Computed values

We ran r2SCAN+rVV10 on Pd3Cs2S4 (space group Fmmm, No. 69) and found that its gap slope with pressure is -23.9 meV/GPa, its computed gap slope with log volume is 0.62 eV, its computed least direct gap slope with log volume is 0.79 eV and its hydrostatic bulk modulus is 25.9 GPa.